tetragonal As1 Ba1 Ni2 P1(100) slab in I4mm, 4.0 Å thick film
functional: DFT-LDA
WF: 4.55 eV

CoPtSi2 in Pmc21, (010) surface, 5.9 Å film
functional: DFT (PBEsol)
specific surface energy: 2.38 J m-2

orthorhombic Al2 B1 N3 in Cmc21
functional: DFT (PBEsol)
direction-averaged optical dielectric constant: 4.763
directionally averaged long-wavelength refractive index: 2.182

trigonal Al1 Ga1 In1 N3 in P3m1
functional: HSE06+D3(BJ)
calculated max. energy gap near E_F: 1.900 eV
calculated electronic gap between occupied and empty levels: 1.900 eV

orthorhombic C1 Hf4 N3 in Cmmm
functional: rev-vdW-DF2
DOS within ~0.4 eV of E_F: 0.249 states/eV per atom

Ga2AlP3 in P-1, neutral Al interstitial, 24-atom cell, from the pure elements
functional: MACE-MPA-0+D3(BJ) (machine-learned potential)
ΔE_f: 1.25 eV

2H-AuAlO2(10-10) slab in P63/mmc, 5.1 Å thick film
functional: DFT (PBE)
ionisation energy: 4.79 eV

ZnSnBi2 in R3m, (11-20) surface, 9.4 Å film
functional: DFT (PBE)
remark: doubtful
DOS within ~0.2 eV of E_F: 0.161 states/eV per atom

C54 TiSi2, substitutional Hf on the Ti site, 1 of 12 replaced
functional: DFT (PBEsol)
DOS within ~0.4 eV of E_F: 0.355 states/eV per atom

CrFeAs2 in Pmc21, (010) surface, 18.1 Å film
functional: DFT (PBEsol)
DOS within ~0.2 eV of E_F: 0.708 states/eV per atom
spin polarization near the Fermi level: -27.10 %
maximum site-projected spin moment: 2.069 Bohr magnetons

orthorhombic ordered Cd0.75Zn0.25Te0.5Se0.5 in Cmm2
functional: SCAN
remark: doubtful: it includes the strain energy of another functional's geometry
excess enthalpy over a mechanical mixture of P-43m Cd3ZnTe4 and P-43m Cd3ZnSe4: 16.36 meV atom⁻¹

rhombohedral N1 Sr2(11-20) slab in R-3m, 7.6 Å thick film
functional: DFT (PBEsol)
mean NN distance: 2.357 Å
vertical distance between the film's topmost and bottommost nuclei: 5.849 Å
minimum nearest-neighbour distance: 2.321 Å